Computed values

Formula; Symmetry; System; Method; Remark; Result
BaCoZnAl; R3m; +4.5% biaxial strain in the (11-20) plane, other dimensions held; r²SCAN; -; "density of states N(E) averaged over approximately EF ± 0.2 eV 0.795 states/eV per atom; average band velocity magnitude at EF 3.217 10⁵ m/s; ⟨σ∥⟩ (tension positive) 4.831 GPa"
CuAuIn3; P2/m; on the lattice of PdAuIn3; PBEsol; -; density of states N(E) averaged over approximately EF ± 0.2 eV 0.418 states/eV per atom
BaSrCuP2; #36; biaxial ε∥ = +2%, (001) plane; LDA; -; density of states N(E) averaged over approximately EF ± 0.2 eV 0.633 states/eV per atom
MnNbZn4; #216; in the TiNbZn4 lattice; SCAN; -; "density of states N(E) averaged over approximately EF ± 0.2 eV 0.395 states/eV per atom; spin polarisation in the vicinity of the Fermi level 29.60 %; maximum spin magnetic moment on a single atom 3.596 μ_B"
Ti4CuNi; P4/mmm; at 8 GPa; r2SCAN+rVV10; -; density of states N(E) averaged over approximately EF ± 0.2 eV 0.573 states/eV per atom
HfPd2; #139; -; LDA; -; "density of states N(E) averaged over approximately EF ± 0.2 eV 0.606 states/eV per atom; average band velocity magnitude at EF 4.360 10⁵ m/s"
Ti3SSe5; #8; -; rev-vdW-DF2; -; density of states N(E) averaged over approximately EF ± 0.2 eV 0.298 states/eV per atom
La2Mn3ZnSn4; P-4m2; -; PBEsol; not the ground state; "density of states N(E) averaged over approximately EF ± 0.2 eV 0.703 states/eV per atom; spin polarisation in the vicinity of the Fermi level -43.88 %; maximum spin magnetic moment on a single atom 3.439 μ_B"
TiTe; #187; -; PBEsol; -; "density of states N(E) averaged over approximately EF ± 0.2 eV 0.304 states/eV per atom; average band velocity magnitude at EF 1.929 10⁵ m/s"
rock-salt HgO; -; at 12 GPa; HSE12s; -; "density of states N(E) averaged over approximately EF ± 0.2 eV 0.201 states/eV per atom; average band velocity magnitude at EF 3.664 10⁵ m/s"
RhCo3Al4; P4/mmm; +2.25% uniaxial strain along [001], other dimensions held; PBEsol; -; "density of states N(E) averaged over approximately EF ± 0.2 eV 0.542 states/eV per atom; E_strained − E_unstrained 5.545 meV atom⁻¹; uniaxial normal stress (compression negative) 6.512 GPa"
alpha-MoB2; -; -; r2SCAN-L; -; "density of states N(E) averaged over approximately EF ± 0.2 eV 0.518 states/eV per atom; average band velocity magnitude at EF 6.188 10⁵ m/s"
A15 Nb3Ge; Pm-3n; -1.5% biaxial strain in the (111) plane, other dimensions held; WC; doubtful: the cells may differ in a second way, such as a distortion that only some of them made, so their differences needn't come from the stated change; density of states N(E) averaged over approximately EF ± 0.2 eV 1.296 states/eV per atom
Mn2Sn; #189; ferromagnetic configuration; MGGAC; -; "density of states N(E) averaged over approximately EF ± 0.2 eV 0.602 states/eV per atom; spin polarisation in the vicinity of the Fermi level -31.85 %; maximum spin magnetic moment on a single atom 3.667 μ_B"
Y4FeRuCo2; #6; biaxial ε∥ = +0.75%, (010) plane; HSE06; doubtful: the cell isn't fully relaxed; "density of states N(E) averaged over approximately EF ± 0.2 eV 0.629 states/eV per atom; spin polarisation in the vicinity of the Fermi level -13.70 %; maximum spin magnetic moment on a single atom 3.059 μ_B; E_strained − E_unstrained -3.356 meV atom⁻¹; ⟨σ∥⟩ (tension positive) 0.164 GPa"
HfTaSnTe6; #156; -3% uniaxial deformation along [1-100]; rev-vdW-DF2; -; "density of states N(E) averaged over approximately EF ± 0.2 eV 0.621 states/eV per atom; E_strained − E_unstrained 4.542 meV atom⁻¹; uniaxial normal stress (compression negative) -1.570 GPa"
C2GeSi; R3m; at 4 GPa; r2SCAN+rVV10; -; density of states N(E) averaged over approximately EF ± 0.2 eV 0.221 states/eV per atom
A15 V3Ge; -; -; r2SCAN+D3(BJ)-ATM; -; density of states N(E) averaged over approximately EF ± 0.2 eV 1.411 states/eV per atom
Al2TaC2; Immm; at 1.5 GPa; WC; -; density of states N(E) averaged over approximately EF ± 0.2 eV 0.420 states/eV per atom
MoWSb3; Cm; at 4 GPa; SCAN; -; density of states N(E) averaged over approximately EF ± 0.2 eV 0.395 states/eV per atom
LaAuCu4; #216; -; PBEsol+U; -; density of states N(E) averaged over approximately EF ± 0.2 eV 0.481 states/eV per atom
Co3PtCu2; Amm2; -; AM05; -; "density of states N(E) averaged over approximately EF ± 0.2 eV 1.086 states/eV per atom; spin polarisation in the vicinity of the Fermi level -67.29 %; maximum spin magnetic moment on a single atom 1.703 μ_B"
ZrGe2; #180; in the TiGe2 lattice; WC; -; density of states N(E) averaged over approximately EF ± 0.2 eV 0.402 states/eV per atom
Fe4CoPdAu2; #139; in the Fe4CoPdNi2 lattice; r²SCAN; -; "density of states N(E) averaged over approximately EF ± 0.2 eV 0.506 states/eV per atom; spin polarisation in the vicinity of the Fermi level -52.73 %; maximum spin magnetic moment on a single atom 2.798 μ_B"